DFT results

| formula | case | functional | remark | result |
|---|---|---|---|---|
| amorphous InGaZnO4 with 6.9 OH per nm² | C atom (bonded to 3 H and Pt; one of 3 alike) of intact adsorbed Pt(MeCp)Me3, coverage 0.86 per nm² | HSE06 ΔSCF on r²SCAN+rVV10 geometries | not checked against measurements; one small patch, and a learned potential made the glass; the surface is metastable, as it has a lower form; partly dissociated, with a bond stretched by over 18%; a bond of the surface opens | core-level C 1s binding-energy shift (relative to C bonded to 3 H and Pt in gaseous Pt(MeCp)Me3) -0.37 eV |
| initially bare rutile-phase GeO2(110) with O replaced by Br (2 Br per O) at an areal density of 1.9 O nm⁻² | reaction O(surface) + 2 HBr(g) → 2 Br(surface) + H2O(g), simulation cell with a 1.07 nm² cross-section parallel to the surface | r²SCAN+rVV10 | not checked against measurements; sensitive to the slab's thickness | mean ΔE_rxn from zero up to this coverage -1.30 eV; mean energy of reaction for raising the coverage from 0.9 per nm² to this value -1.28 eV |